First-principles data

[B3LYP-D4/C-PCM] aqueous cleavage of the Ga-O bond of Ga(OH)2(H2O)-OSn(OH)3 (a cluster model of an oxide of In, Ga, Zn or Sn, such as IGZO or ITO) by HF2⁻, explicit solvation by 3 further H2O, 1 mol dm⁻³ etchant, mechanism in which the metal first coordinates the new ligand (remark: this method missed its lab check; the metal has fewer neighbors than in many solids, so may react far more easily than its film; the metal may hold too few waters; ωB97M-V's barriers on metals are below measured ones; forms with a further bridge, which can be much lower, were left out): free-energy increase ΔG at 25 °C between the two states identified by ωB97M-V as setting the barrier = 31.1 kJ/mol
[DFT-r2SCAN] amorphous In₂O₃ (a-In₂O₃), In atom (with a share of the trapped electrons; neighbours O at 2.11, 2.23, 2.23, 2.28 and 2.42 Å; nearest metal In at 3.22 Å; 1.95 Å from the defect) at an O vacancy (charge 0; the missing O was bonded to 4 In; nearest metals In at 1.8 Å, In at 1.9 Å, In at 2.2 Å, In at 2.9 Å and In at 3.5 Å) (remark: a learned potential made the glass; it may ionize in a larger cell): change in s-orbital occupation in the atomic sphere relative to the same atom in the defect-free structure = 0.07
[rev-vdW-DF2] the reaction HCl* → Cl* + H* on Al-terminated Al3Ta(110) precovered with 9.3 C per nm², 1.4 nm² cell (remark: the layer has a lower arrangement that the search missed; the barrier may be far too high, as the path may not begin at the reactant's lowest pose; the surface itself rearranges; the layer rearranges into a higher form than its reference, and a lower one may exist; the search may have missed a lower arrangement of the layer; may include a further rebuilding of the surface): stretched Cl-H bond length in the TS geometry (bond breaking) = 1.46 Å, transition-state imaginary-mode wavenumber with immobile slab atoms, sign dropped = 83 1/cm, E_ZPE(TS) − E_ZPE(IS) = -0.06 eV
[RPBE//rev-vdW-DF2] Al(CH₃CH(CH₂)CH₃)(CH₂CHCH₂) adsorbed at the (101̄1) face of Ni₂Al₃ with Al termination (remark: the same calculation in rev-vdW-DF2 missed its lab check): energy of formation from Al(s), CH₄(g) and H₂(g) = 5.95 eV
[r²SCAN+rVV10] I-adsorbed Ru(101̄0) (θ = 6.5 I/nm², initially adsorbate-free surface), 0.92 nm² supercell (remark: from a provisional projection; its electronic state is in doubt; r2SCAN+rVV10's magnetism here may be an artefact): mean I-Ru ICOHP for added I bonded to 3 Ru = -1.71 eV, average covalent bond order ICOBI between I and Ru for newly added I bonded to 3 Ru = 0.30
[DFT-HSE06] Si₂N₂O (Cmc2₁, #36), phosphorus substituting for silicon neighboring phosphorus substituting for silicon (PSi–PSi), charge -1, spin 1/2, about C1 symmetry, nucleus: Si with 1 O at 1.63 Å and 3 N at 1.70 to 1.74 Å, 3.8 Å from the atom with the most spin (remark: this charge is never the stable one): atomic spin population (Voronoi partitioning) = 0.001 electrons, l = 1 component of the spin population in the atom's PAW sphere = 0.001 electrons
[DFT-r2SCAN] GaN (P6₃mc, #186), ordered alloy with Sc substituting for 1 of 2 Ga atoms, wurtzite, charge-neutral GaScN₂ supercell, space group P3m1, Sc occupying entire (0001) planes (remark: good to about 1 Å³): ΔV per Sc atom vs. the undoped host = 5.9 Å^3
[DFT-r2SCAN] zinc-blende Si₀.₅Ge₀.₅, boron substituting for silicon neighboring a vacancy on the silicon sublattice (BSi–VSi), ordered-alloy cell, N↑ − N↓ equivalent to 1 μB with defect charge -2 and 0 μB with defect charge -3 (remark: the spin is unsure; the same atoms are lower as another defect; the pair isn't bound at some charges; one charge would lose its carrier to a band; such barriers missed their lab check, and real ones can be far lower): classical electron trapping barrier from configuration-coordinate potential energy curves, defect charge -2 before capture = 0.07 eV, ΔE_b for e⁻ capture (Marcus), initial charge state -2 = 0.07 eV
[r²SCAN + harmonic transition-state theory] near-interface Si dangling bond with three O back-bonds at SiO₂/Si(110), 4.3 Å into the amorphous SiO2 from interface 2, total charge 0, reaction: Si-H + HCl → Si-Cl + H2 (remark: one path at one site in one model; only H's modes are counted; no tunnelling; not checked against measurements): reverse-rate isotope ratio, H over D, at T = 125 °C = 1.8, reverse-rate isotope ratio, H over D, at T = 400 °C = 1.9
[binary-encounter-Bethe (BEB) theory on G0W0 levels//ωB97X-D3(BJ)] gaseous BHI2, name: diiodoborane (remark: not checked against measurements): total cross section for ionization by electron impact at 10 eV = 0.0446 Å², total cross section for ionization by electron impact at 12 eV = 1.31 Å², total cross section for ionization by electron impact at 15 eV = 3.80 Å², total cross section for ionization by electron impact at 20 eV = 7.21 Å², total cross section for ionization by electron impact at 30 eV = 11.1 Å², total cross section for ionization by electron impact at 50 eV = 13.2 Å²
[B3LYP-D4/C-PCM] aqueous cleavage of the Ga-N bond of GaF₂(H₂O)-NHGa(OH)₂(H₂O) (a cluster model of GaN) by H₂O₂ (keeping its O-O bond), explicit solvation by 3 further H2O, 1 mol dm⁻³ etchant, mechanism in which the metal first coordinates the new ligand (remark: this method missed its lab check; the metal has fewer neighbors than in many solids, so may react far more easily than its film; the metal may hold too few waters; ωB97M-V's barriers on metals are below measured ones; forms with a further bridge, which can be much lower, were left out): free-energy increase ΔG at 25 °C between the two states identified by ωB97M-V as setting the barrier = 77.1 kJ/mol
[r²SCAN-D4//ωB97X-D3(BJ)] the product complex of the gas-phase protolysis Co(acac)2 + HI → Co(acac)I + Hacac, quartet; Hacac: acetylacetone (enol), acac: acetylacetonate (remark: not checked against measurements): H − H(separated reactants) at 298 K = -70.8 kJ/mol
[harmonic transition-state theory on RPBE//rev-vdW-DF2] Al(C₂H₅)₃* → Al(C₂H₅)₂* + C₂H₅* step on a mixed Al/Rh-terminated RhAl(110) slab carrying 4.0 co-adsorbed C₂H₅ per nm² beforehand, supercell area of 1.01 nm² (remark: it may split as it lands; the barrier may be too high, as the path starts above the reactants' lowest state; the layer rearranges into a higher form than its reference, and a lower one may exist; the saddle is mainly another motion than the bond's breaking; may be too fast, as any rise to the separated fragments isn't counted; the reactant is unbound in this method, so this means little): log10 of the forward rate coefficient in s⁻¹ at 200 °C = 3.4, log10 of the forward rate coefficient in s⁻¹ at 300 °C = 5.0, log10 of the forward rate coefficient in s⁻¹ at 400 °C = 6.1
[r²SCAN+rVV10] bare rutile TiO2(110), Mo atom (in ClMoO2; bonded to 2 O and Cl, and to O of the surface) of reacted MoO2Cl2 (split into ClMoO2 (on O and Ti) and Cl (on Ti)), coverage 0.87 per nm² (remark: other products may be lower): shortest Mo–O bond length = 1.67 Å, longest Mo–O bond = 1.75 Å, bonded Mo–Cl distance = 2.24 Å, r(Mo_ads–O_surf) = 1.81 Å, vertical distance above the highest heavy atom of the adsorbate-free surface = 1.5 Å
[RPBE ΔSCF on r²SCAN+rVV10 geometries] bare Mo(110), C atom (bonded to 3 H and N; one of 4 alike) of intact adsorbed W(NtBu)2(NMe2)2, coverage 0.65 per nm² (remark: not checked against measurements; partly dissociated, with a bond stretched by over 18%; at best metastable, as a reacted form is lower): core-level C 1s binding-energy shift (relative to C bonded to 3 H and N in gaseous W(NtBu)2(NMe2)2, after adding the adsorbate-free surface's work function) = -1.10 eV
[r²SCAN on r²SCAN+rVV10 geometries] ZrO₂(1̄11) (monoclinic, clean surface), Si atom (bonded to 3 H and Si, and to O of the surface) of intact adsorbed Si2H6, adsorption density 0.75 nm⁻² (remark: at best metastable, as a reacted form is lower): net Bader charge of the silicon atom in the ground state = 2.49 e, final-state partial charge on Si from Bader analysis, including the charge of the core hole = 1.38 e, ΔN_Bader of the adsorbate (core-hole state minus ground state, overestimates charge transfer) = 0.38
[PBEsol ΔSCF on r²SCAN+rVV10 geometries] hydroxylated (1̄11) surface of monoclinic HfO₂ (2.3 terminal OH/nm², 2.3 bridging OH/nm², 2.3 H₂O/nm²), surface O atom (bonded to H and Hf, and to Al of the adsorbate; level with the adsorbate-free surface's top heavy atom) beside the adsorbed product of the step O-H* + AlMe2(OiPr) → O-AlMe(OiPr)* + CH4, adsorption density 0.76 nm⁻² (remark: its lab check passed, but had no case like this; the product may have lower forms): O 1s core ionization energy (relative to the vacuum level of the surface with no adsorbate, calibrated using one experimental peak) = 537.02 eV, O 1s chemical shift referenced to the substrate's own O 1s line = 2.13 eV
[rev-vdW-DF2] hydroxylated MgO(111), with 13.1 bridging OH per nm², band of the antisymmetric N-C stretch of CH3 bonded to N (3 modes per cell) at the reacting site after the step O-H* + Hf(NMe2)4 → O-Hf(NMe2)3* + HNMe2, 0.9 nm² surface cell (remark: the product may have lower forms): mean bond length ⟨r⟩ of the stretching bonds = 1.451 Å
[PBEsol on rescaled r²SCAN geometries] Mo2N (I41/amd), free-standing 0.21 nm thick (100) film, 1 atomic layer, 300 K, current along [001] (remark: not checked against measurements): width-normalized ballistic conductance at ΔE_F = -0.2 eV = 2.77 G₀/nm, width-normalized ballistic conductance at ΔE_F = -0.1 eV = 2.59 G₀/nm, width-normalized ballistic conductance at ΔE_F = +0.1 eV = 2.15 G₀/nm, width-normalized ballistic conductance at ΔE_F = +0.2 eV = 1.77 G₀/nm
[optB86b-vdW] parallel two-layer stack with GaS (AbbA sites) below and MgCl₂ (CaB sites) above, site order bottom to top, uppercase = anion, coherently strained layers (remark: not checked against measurements): absolute VBM position (referenced to the vacuum above) = -6.266 eV, E_CBM − E_vac (top side) = -3.804 eV
[rev-vdW-DF2] bare α-Al2O3(1-102), ordered monolayer of the thiol C12H26S (R-SH → RS* + H*, R = dodecyl, H* on a surface anion), 2.74 molecules per nm², 2 per cell: tail gauche bond count = 0 per cell, ⟨N_bonds⟩ (molecule–surface) = 1 per molecule, average adsorbate–substrate bond length d(S–Al) = 2.31 Å
[rev-vdW-DF2] the reaction SiBr2Cl* → SiBr2* + Cl* on Sc/Si-terminated ScSi(010) (axes c < a < b) (remark: the barrier may be too low, as DFT didn't follow the whole path): stretched Cl-Si bond length in the TS geometry (bond breaking) = 2.58 Å, transition-state imaginary-mode wavenumber with immobile slab atoms, sign dropped = 17 1/cm, Q_ads^TS (Bader, net) = -1.22 e, E_ZPE(TS) − E_ZPE(IS) = -0.01 eV
[BEEF-vdW on rev-vdW-DF2 geometries] bare ZrN(100), ordered monolayer of the thiol C8H18S (R-SH → RS* + ½ H2, R = octyl), 3.18 molecules per nm², 1 per cell (remark: this kind of calculation missed its lab check; such changes were mostly too negative): work-function modification Δϕ due to the coating = 0.92 eV
[LDA on r²SCAN+rVV10 geometries] vacuum-separated Hf₀.₅Zr₀.₅O₂ (001) slab containing 4 cation planes and constructed from the antipolar orthorhombic structure (space group Pbca), 10.0 x 5.2 x 5.1 Å reference cell for hkl, interleaved Hf and Zr planes, uncovered surfaces (remark: not checked against measurements; it may have no barrier to the lower form; only metastable): γ_surf (mean of both faces) = 2.00 J m⁻², relative energy with the bulk monoclinic (P21/c) phase set to zero = 844.8 meV per cation, size of the vacuum-level shift from one face to the other = 0.00 eV